DFT results

SnOHBr (P21/c, #14) / r²SCAN+rVV10 / magnetization M: 0.00 μB/atom
TiCuS2 (P-3, #147) / r²SCAN+rVV10 / largest atom-resolved magnetic moment: 0.32 Bohr magnetons / magnetic polarization J: 0.04 T / absolute value of the spin polarization at EF: 28 %
CuC (Cmce, #64) / r²SCAN+rVV10 / ΔHf: 0.82 eV per atom
Lu2MnO3CN2 (P-6m2, #187), (10-11) surface plane / r²SCAN+rVV10 (remark: may be polar) / γ_surf: 1.31 J m⁻²
Ca4P2Te (I-42d, #122) / r²SCAN+rVV10 / mass density: 3.26 g/cm3 / decomposition energy (negative if stable): -6 meV/atom / cohesive energy of the solid: 4.14 eV per atom
Bi12Rh3Ti (R-3, #148) / r²SCAN+rVV10 / mass density: 10.25 g/cm3 / decomposition energy (negative if stable): 107 meV/atom / cohesive energy of the solid: 3.40 eV per atom / Fermi-level density of states: 0.40 per eV per atom
RuTa2Si (P42/n, #86), (110) surface plane / r2SCAN / work function Φ: 4.17 eV
Fe2ScYSi2 (P4/nmm, #129) / r2SCAN / magnetization M: 0.00 μB/atom
AlMn3As3 (C2221, #20) / r²SCAN+rVV10 / ΔHf: -0.38 eV per atom
B2AsP (I-42d, #122) / r²SCAN+rVV10 / magnetization M: 0.00 μB/atom
Fe3ErN4 (Pmn21, #31) / r2SCAN (remark: 4f moments left out) / magnetization M: 0.00 μB/atom
SnYbPbTe3 (P3m1, #156) / HSE06 / theoretical band-gap energy: 1.07 eV
LiBeAlO3 (R3m) / r2SCAN / theoretical band-gap energy: 7.82 eV
full-Heusler SnNbNi2 / r2SCAN / ΔHf: -0.20 eV per atom
TaBa2O5 (P-1, #2) / r2SCAN / magnetization M: 0.00 μB/atom
U2BaO7 (I4/mmm, #139) / r²SCAN+U / mass density: 8.09 g/cm3 / decomposition energy (negative if stable): 148 meV/atom
Mo5B3 (I4/mcm, #140), (213) surface plane / r2SCAN / γ_surf: 3.02 J m⁻²
SnNb2O5 (P1) / r²SCAN+rVV10 / magnetization M: 0.00 μB/atom
BaCaSn (Pnma) / r2SCAN / volume: 38.1 Å3/atom
AlGa2ZnMgAs3S2 (R3m, #160) / HSE06 / ΔHf: -0.77 eV per atom
CuFeYGe2 (P21/m, #11), double counting: fixed, bands: r2scan, kelvin: 600 / r²SCAN+DMFT at 600 K with a fixed double counting / spectral weight on magnetic ions normalised to the total at the poorer edge of the DMFT energy gap, assigned 0 if there is no gap or a broad band sets it: 0.00 %
Co4PtZn4 (I4/mmm) / r2SCAN / magnetization M: 0.00 μB/atom
Co4ThLaB4 (F222, #22) / r2SCAN / mass density: 8.52 g/cm3 / decomposition energy (negative if stable): 56 meV/atom / cohesive energy of the solid: 5.76 eV per atom / Fermi-level density of states: 0.49 per eV per atom
ReCu2Cl6 (P-3, #147) / r²SCAN+rVV10 / largest atom-resolved magnetic moment: 1.71 Bohr magnetons / magnetic polarization J: 0.00 T / energy gain of the FM state over the most stable alternative spin configuration: -28 meV per magnetic atom